First-principles data

boron nitride in F-43m, tensile axis ∥ [110], all other σij = 0 by r²SCAN (remark: this method missed its lab check; in r2SCAN an instability sets in before the peak) => ideal tensile strength (first maximum of the true stress) 86.2 GPa, σ_ideal/E 0.093
ruthenium aluminide in Pm-3m, tensile axis ∥ [221], all other σij = 0 by GGA-PBEsol (remark: the same calculation in r2SCAN missed its lab check; in r2SCAN an instability sets in before the peak) => ideal tensile strength (first maximum of the true stress) 26.4 GPa
rhodium in Fm-3m, pulled along [100] under a steady isostatic pressure of 4 GPa, otherwise free to deform, stress and strain zeroed after pressurization by r²SCAN (remark: not checked against measurements; run without spin, though a magnetic state lies lower at the highest stress; in r2SCAN an instability sets in before the peak) => ideal tensile strength (first maximum of the true stress) 39.6 GPa, nominal tensile strain at the stress maximum 32.5 %
Si in Fd-3m, under a constant hydrostatic pressure of 4 GPa, in tension along [100], other stresses relaxed, stress and strain counted from the hydrostatic state by HSE06 on r2SCAN geometries (remark: not checked against measurements; a rough estimate, from a coarse k-mesh) => tensile σ_ideal (estimated at r2SCAN ε_peak) 35.3 GPa
Ge in Fd-3m, ordered alloy with Ti on 1 of 16 Ge sites, neutral Ge15Ti cell of symmetry F-43m, in tension along [111], other stresses relaxed by HSE06 on r2SCAN geometries (remark: not checked against measurements; a rough estimate, from a coarse k-mesh; earlier instabilities weren't tested) => tensile σ_ideal (estimated at r2SCAN ε_peak) 13.2 GPa
GaN in P63mc, ordered alloy with Al on 1 of 4 Ga sites, wurtzite structure, neutral Ga3AlN4 cell of symmetry P3m1, Al fills whole (0001) planes, in tension along [0001], other stresses relaxed by RPBE (remark: not checked against measurements; earlier instabilities weren't tested) => ideal tensile strength (first maximum of the true stress) 28.1 GPa, nominal tensile strain at the stress maximum 12.5 %, relative change in theoretical tensile strength σth vs. the pure host 7.6 %
Ga solute occupying a host-atom site in the Σ5 (210)/[001] symmetric tilt GB of fcc Al, GB coverage: 1 Ga/(0.18 nm²), loading: tension along the GB normal, T: 0 K, lateral lattice: fixed, bicrystal: 32 sites, min. width: 4.0 Å, GB spacing: 15 Å by r²SCAN (remark: not checked against measurements; usually a few % past an instability) => theoretical tensile strength (peak normal stress) 8.3 GPa
indium phosphide in F-43m, tensile axis ∥ [110], all other σij = 0 by RPBE (remark: the same calculation in r2SCAN missed its lab check) => ideal tensile strength (first maximum of the true stress) 9.95 GPa
InSb in F-43m, in tension along [100], other stresses relaxed by RPBE (remark: the same calculation in r2SCAN missed its lab check) => ideal tensile strength (first maximum of the true stress) 7.85 GPa
Σ = 3 (111) symmetric tilt boundary about [1-10] in bcc molybdenum decorated with interstitial nitrogen, GB coverage: 1 N/(0.17 nm²), loading: tension along the GB normal, T: 0 K, lateral lattice: fixed, bicrystal: 30 sites, min. width: 4.5 Å, GB spacing: 14 Å by RPBE (remark: not checked against measurements; usually a few % past an instability) => theoretical tensile strength (peak normal stress) 30.4 GPa
tantalum in Im-3m, tensile axis ∥ [210], all other σij = 0 by r²SCAN (remark: this method missed its lab check) => ideal tensile strength (first maximum of the true stress) 17.4 GPa, σ_ideal/E 0.107
TiN in Fm-3m, under a constant hydrostatic pressure of 8 GPa, in tension along [111], other stresses relaxed, stress and strain counted from the hydrostatic state by RPBE (remark: not checked against measurements; in r2SCAN an instability sets in before the peak) => ideal tensile strength (first maximum of the true stress) 107.5 GPa, nominal tensile strain at the stress maximum 42.5 %
carbon in Fd-3m, ordered alloy with Sn on 1 of 16 C sites, charge-neutral C15Sn cell with F-43m symmetry, under [111] uniaxial tensile stress, remaining stresses zero by HSE06 on r2SCAN geometries (remark: not checked against measurements; earlier instabilities weren't tested) => tensile σ_ideal (estimated at r2SCAN ε_peak) 23.1 GPa
GaAs in F-43m, in tension along [100], other stresses relaxed by GGA-PBEsol (remark: the same calculation in r2SCAN missed its lab check) => ideal tensile strength (first maximum of the true stress) 18.1 GPa
aluminum nitride in P63mc, ordered alloy with Ga on 1 of 8 Al sites, wurtzite-type, uncharged Al7GaN8 cell in space group P3m1, [0001] tensile loading with all other stresses relaxed to zero by HSE06 on r2SCAN geometries (remark: not checked against measurements; earlier instabilities weren't tested) => tensile σ_ideal (estimated at r2SCAN ε_peak) 41.4 GPa
ruthenium in Fm-3m, tensile axis ∥ [111], all other σij = 0 by GGA-PBEsol (remark: the same calculation in r2SCAN missed its lab check; in r2SCAN an instability sets in before the peak) => ideal tensile strength (first maximum of the true stress) 54.5 GPa
molybdenum disilicide in I4/mmm, C11b, tension ∥ [111], all other σij = 0 by GGA-PBEsol (remark: the same calculation in r2SCAN missed its lab check; in r2SCAN an instability sets in before the peak) => ideal tensile strength (first maximum of the true stress) 39.3 GPa